Calculated properties

Within r²SCAN+rVV10, P substituting for Se in Be2SeTe (I-42d) (1 in 16) (remark: doubtful: it includes the strain energy of another functional's geometry) is found to have a substitution energy of 2.1 eV. Within GGA-PBEsol, a substitutional Zn impurity at the Sn site (Zn_{Sn}) in cubic barium tin oxide (1 in every 8 substituted) (remark: doubtful) is found to have a substitution energy of 4.4 eV. Within r²SCAN+rVV10, a substitutional Li impurity at the Al site (Li_{Al}) in CaF2-type platinum dialuminide (1 in every 16 substituted) (remark: doubtful: it includes the strain energy of another functional's geometry) is found to have a substitution energy of 1.0 eV. Within SevenNet-0 (machine-learned potential), a substitutional Nb impurity at the Ta site (Nb_{Ta}) in PtS₆SnTa (P1, No. 1) (1 in every 4 substituted) (remark: doubtful: it includes the strain energy of another functional's geometry) is found to have a substitution energy of 0.4 eV. Cd substituting for Sn in Y5Ga2Sn (Fmmm) (1 in 4) was studied in PET-MAD-S 1.6 (machine-learned potential), where its substitution energy equals 1.7 eV. Bi substituting for Te (site 2 of 5) in Ga3AlSeTe5 (Cm) (1 in 15) was studied in PET-OMat-S (machine-learned potential), where its substitution energy equals 1.0 eV. A substitutional Al impurity at the Si site (Al_{Si}) (9-fold site) in Pt₂Si₃Y₃ (Cmcm, No. 63) (1 in every 18 substituted) was studied in HSE06 hybrid DFT, where its substitution energy equals 1.0 eV. Hf substituting for Mo in 2H-MoSe2 (P63/mmc) (1 in 8) was studied in rVV10, where its substitution energy equals -0.5 eV. A substitutional Al impurity at the Se site (Al_{Se}) (site 2 of 2) in gamma-gallium(II) selenide (R3m, No. 160) (1 in every 14 substituted) was studied in r²SCAN+D3(BJ), where its substitution energy equals 3.9 eV. Within optB86b-vdW, Hg substituting for Al (6-fold site) in Ba3Mg2Al7 (R-3m) (1 in 28) (remark: doubtful: it includes the strain energy of another functional's geometry) is found to have a substitution energy of -0.2 eV. Within DFT-LDA, a substitutional Mo impurity at the In site (Mo_{In}) in L12 InPt₃ (1 in every 8 substituted) (remark: doubtful: it includes the strain energy of another functional's geometry) is found to have a substitution energy of -0.3 eV. A substitutional Sc impurity at the Ti site (Sc_{Ti}) (site 2 of 2) in C₄GaTi₈ (C2/m, No. 12) (1 in every 16 substituted) was studied in r²SCAN+rVV10, where its substitution energy equals 0.3 eV. Within HSE06 hybrid DFT, a substitutional Sb impurity at the Ge site (Sb_{Ge}) in β-molybdenum digermanide (1 in every 18 substituted) is found to have a substitution energy of 1.1 eV. A substitutional Br impurity at the S site (Br_{S}) (site 3 of 4) in Cd₄S₄Se₃Zn₃ (R3m, No. 160) (1 in every 12 substituted) was studied in r2SCAN meta-GGA, where its substitution energy equals 1.2 eV. A substitutional As impurity at the Te site (As_{Te}) (site 1 of 6) in Bi₂SbScTe₆ (Pm, No. 6) (1 in every 24 substituted) was studied in r²SCAN+D3(BJ) (remark: doubtful), where its substitution energy equals 1.1 eV. Within r2SCAN meta-GGA, As substituting for Te (next to 3 Cd and 1 Hg) in Cd5HgSe4Te2 (Cm) (1 in 6) is found to have a substitution energy of 1.4 eV. A substitutional Se impurity at the S site (Se_{S}) (site 3 of 4) in HfS₈TaZr₂ (C2/m, No. 12) (1 in every 16 substituted) was studied in PET-OMat-S (machine-learned potential) (remark: doubtful: it includes the strain energy of another functional's geometry), where its substitution energy equals 0.4 eV. A substitutional Zn impurity at the Fe site (Zn_{Fe}) in FeLaO₆SnSr (Pc, No. 7) (1 in every 4 substituted) was studied in AM05 (remark: not the ground state; doubtful: it includes the strain energy of another functional's geometry), where its substitution energy equals 0.1 eV. A substitutional P impurity at the S site (P_{S}) (site 1 of 7) in Hf₂S₇SeZr₂ (P3m1, No. 156) (1 in every 28 substituted) was studied in DFT-LDA (remark: doubtful: it includes the strain energy of another functional's geometry), where its substitution energy equals 2.6 eV. A substitutional Al impurity at the Sn site (Al_{Sn}) in AuPd₂SbSn (P3m1, No. 156) (1 in every 6 substituted) was studied in PET-OMat-S (machine-learned potential), where its substitution energy equals -0.7 eV. A substitutional Cd impurity at the Sn site (Cd_{Sn}) in La₃NiSn (P6₃/mmc, No. 194) (1 in every 6 substituted) was studied in r2SCAN meta-GGA, where its substitution energy equals 1.0 eV. Within GGA-PBEsol, a substitutional Ta impurity at the Zr site (Ta_{Zr}) in N₃TiVZr (P3m1, No. 156) (1 in every 4 substituted) (remark: doubtful: the cells may differ in a second way, such as a distortion that only some of them made, so their differences needn't come from the stated change) is found to have a substitution energy of 1.3 eV. Sr substituting for Y in YFeC (P42/mmc) (1 in 8) was studied in r2SCAN meta-GGA, where its substitution energy equals 2.2 eV. Within GGA-PBEsol, a substitutional K impurity at the Nb site (K_{Nb}) in Nb₃S₄ (P6₃/m, No. 176) (1 in every 12 substituted) is found to have a substitution energy of 2.9 eV. Within GGA-PBEsol, a substitutional Ti impurity at the vanadium site (Ti_{V}) in CrMo₂N₄V (P3m1, No. 156) (1 in every 4 substituted) is found to have a substitution energy of -0.8 eV. A substitutional Ta impurity at the Al site (Ta_{Al}) in chalcopyrite silver aluminium telluride (1 in every 8 substituted) was studied in GGA-PBEsol, where its substitution energy equals 2.8 eV. A substitutional In impurity at the Mg site (In_{Mg}) (3-fold site) in Ba₆Mg₇ (R3̄m, No. 166) (1 in every 14 substituted) was studied in PET-MAD-S 1.6 (machine-learned potential), where its substitution energy equals -0.9 eV. Ta substituting for W (site 1 of 2) in W2Ru3Ir3 (P-6m2) (1 in 6) was studied in r2SCAN meta-GGA, where its substitution energy equals -0.8 eV. Within r2SCAN meta-GGA, a substitutional As impurity at the Ge site (As_{Ge}) (site 1 of 5) in CGe₅Si₃Sn₃ (Cm, No. 8) (1 in every 15 substituted) is found to have a substitution energy of 0.1 eV. Within GGA-PBEsol, Ga substituting for Ti in α-Ti (P63/mmc) (1 in 36) is found to have a substitution energy of -1.2 eV. Within TM, a substitutional Sn impurity at the Al site (Sn_{Al}) in AlPd₃ (I4/mcm, No. 140) (1 in every 8 substituted) (remark: doubtful: it includes the strain energy of another functional's geometry) is found to have a substitution energy of 0.3 eV. Within SevenNet-l3i5 (machine-learned potential), O substituting for N in Sc2TiSnN (P4/mmm) (1 in 6) is found to have a substitution energy of -1.8 eV.